GaAs (F-43m) with Zr on 1.56% of the Ga sites (3.4×10²⁰ cm⁻³), periodic array of neutral dopants, at the undoped r2SCAN lattice, no spin-orbit coupling
functional: LAK on r²SCAN geometries
remark: not checked against measurements
mean energy of the majority-spin Zr d level in the conduction band (above the valence band edge): 2.27 eV
bottom of the majority-spin Zr d level in the conduction band (above the valence band edge): 2.08 eV
top of the majority-spin Zr d level in the conduction band (above the valence band edge): 2.40 eV
filling of the majority-spin Zr d level in the conduction band: 0.0 %
share on Zr of the majority-spin Zr d level in the conduction band: 32 %